Simulation summary

GeSi2N4 in #9, [010] axis strained by +1%, remaining dimensions unchanged by GFN1-xTB (tight binding) → average electron effective mass 0.67 m0
gold aluminum telluride (AuAlTe2) in #156, (0001) biaxial strain, ε = -3.6% by PBEsol → a-axis lattice constant 4.268 Å, unit-cell edge length c 7.348 Å, density ρ 6.863 g/cm³, average nearest-neighbor distance ⟨dNN⟩ 2.612 Å, smallest first-neighbour distance of aluminum 2.555 Å, maximum first-shell bond length around aluminum 2.716 Å
Sc3Ge2Cl in #164 by rSCAN → D(E) averaged from about 0.2 eV below to about 0.2 eV above EF 0.232 states/eV per atom
rubidium cesium scandium fluoride (Rb2CsScF6) in #87, (110) biaxial strain, ε = +1.2% by r2SCAN → energy difference ΔE with respect to the unstrained lattice 0.852 meV per atom, direction-averaged in-plane stress σip (positive for tension) 0.761 GPa
NbTaAsP in #7, (010) biaxial strain, ε = -1.6% by AM05 → calculated Eg 0.00 eV
Mg2SiGeN4 in #7, (010) biaxial strain, ε = +0.75% by HSE06@PBE → calculated Eg 4.75 eV
scandium indium gallium nitride (ScInGaN3) in #156, (10-10) biaxial strain, ε = -2.4% by SCAN (remark: doubtful: the cell isn't fully relaxed) → hole conductivity effective mass (directional harmonic mean) 0.665 m0, energy difference ΔE with respect to the unstrained lattice 17.77 meV per atom, direction-averaged in-plane stress σip (positive for tension) -10.69 GPa
indium gallium nitride (InGaN2) in #156 by LAK → volume 13.9 A^3/atom
MnPS3, sheet, -1.5% biaxial strain in its plane by PET-OMat-S (machine-learned potential) → energy difference ΔE with respect to the unstrained lattice 3.418 meV per atom, average in-plane stress (tensile positive) -1.168 N/m
intermetallic WRu2Al in #225 by PBE → volume 14.3 A^3/atom
delafossite AgLuO2, at a pressure of 1.5 GPa by r2SCAN+D3(BJ) → calculated Eg 2.51 eV
SbInSe2Te in #160 by PET-OMAD-S+D3(BJ) (machine-learned potential) → softest optical mode frequency at q = 0 (negative if unstable) 53.74 cm-1
Mg2Cd4HgSe7 in R3m by PET-MAD-S 1.6 (machine-learned potential) → single-crystal elastic constant C44 13.99 GPa, ν (Hill average) 0.353, polycrystalline P-wave velocity 3.626 km s⁻¹, vt (polycrystal) 1.727 km s⁻¹, ΘD (elastic) 189.9 K
zinc tin sulfide (ZnSnS2) in #6 by MACE-MPA-0 (machine-learned potential) → ΔHf -0.51 eV per atom
MoSSe, two-dimensional (2D) nanosheet, +3% equibiaxial in-plane strain by PET-MAD-S 1.6 (machine-learned potential) → energy difference ΔE with respect to the unstrained lattice 22.89 meV per atom, average in-plane stress (tensile positive) 3.771 N/m
zirconium niobium nitride (Zr2Nb3N5) in #187 by LDA → D(E) averaged from about 0.2 eV below to about 0.2 eV above EF 0.361 states/eV per atom
tungsten niobium carbide (WNb2C3) in #164, (0001) biaxial strain, ε = +1% by r2SCAN → D(E) averaged from about 0.2 eV below to about 0.2 eV above EF 0.396 states/eV per atom
HfTiS4 in P-3m1, +2% biaxial strain in the (0001) plane by r2SCAN+D3(BJ) → strain perpendicular to the (0001) plane -0.898 %
gallium aluminum nitride (GaAl2N3) in #36, shear strain of +3% between the [010] and [100] directions by PBEsol → average electron effective mass 0.28 m0
SiSn in #166, (11-20) biaxial strain, ε = +2% by PBE (remark: doubtful: the gap is so narrow that the bands may be crossed or inverted) → calculated minimum direct band gap 0.285 eV
Al8Te2Se3S3 in #8 by PET-OMat-S+D3(BJ) (machine-learned potential) (remark: without LO-TO splitting) → ω_max(Γ) 456 cm-1
NiSe in P42/mmc, +3% uniaxial strain along [001] by LDA+SOC → average Fermi velocity 1.989 10⁵ m/s
Ba2HfPbO6 in P4/mmm, -0.75% biaxial strain in the (001) plane by SCAN → average electron effective mass 0.20 m0
tungsten arsenide (WAs2) in #12, +1.5% uniaxial strain parallel to [100] by r2SCAN → D(E) averaged from about 0.2 eV below to about 0.2 eV above EF 0.394 states/eV per atom